First-principles data

Calculations on the elementary step CHC(O)CCHO* + * → CC(O)CCHO* + H* on Ir(100) with harmonic transition-state theory on optB88-vdW//rev-vdW-DF2 (remark: the same calculation in rev-vdW-DF2 missed its lab check on barriers) yield a log10(k_f/s⁻¹) at 200 °C of 2.9, a log10(k_f/s⁻¹) at 300 °C of 4.7, a log10(k_f/s⁻¹) at 400 °C of 6.1 and a log10(k_rev/s⁻¹) at 300 °C, per site at unit coverages of 6.5.
With optB88-vdW//rev-vdW-DF2, we obtain for the reaction HCOOH* → COOH* + H* on Ru(10-15) precovered with 2.2 tmm per nm² (1.35 nm² cell, tmm: trimethylenemethane) (remark: the same calculation in rev-vdW-DF2 missed its lab check on clean surfaces' barriers; the layer has a lower arrangement that the search missed; the barrier may be too high, as the path starts above the reactants' lowest state; counts from the reactant's rearranged layer; the top may be too high, as its layer is in a higher form than the reactant's; the search may have missed a lower arrangement of the layer; the clean surface's value is doubtful) an E_TS(covered) − E_TS(clean), both relative to the gas phase of 0.42 eV.
With PBEsol ΔSCF on r2SCAN+rVV10 geometries, we obtain for a C atom (bonded to H, 2 C and Ru; C-C 1.42 to 1.44 Å, C-Ru 2.20 Å; one of 4 alike) of intact adsorbed Ru(EtCp)2 on clean Ge(100)-p(2×2) with buckled dimers (adsorbate coverage of 0.78 per nm²) (remark: not checked against measurements; partly dissociated, with a bond stretched by over 18%) a core-level C 1s binding-energy shift (relative to C bonded to H, 2 C and Ru in gaseous Ru(EtCp)2, a mean over 4 such atoms) of -0.06 eV.
Calculations on the gas-phase dissociative ionization e⁻ + MnCp(CO)2(PF3) → MnCp(CO)2 + PF3⁺ + 2 e⁻ with ωB97M-V//ωB97X-D3(BJ) (remark: not checked against measurements; the double hybrid and the other functionals disagree; a ground state's spin is unsure) yield a thermochemical onset at 0 K of 13.23 eV.